DFT results

[G₀W₀@r²SCAN] cubic gallium mononitride, start: r²SCAN: least direct gap by G0W0 from r2SCAN = 3.29 eV, excess of the least direct gap over the band gap by G0W0 from r2SCAN = 0.00 eV; vs measured: band gap 3.3 eV (zincblende, 0 K, direct)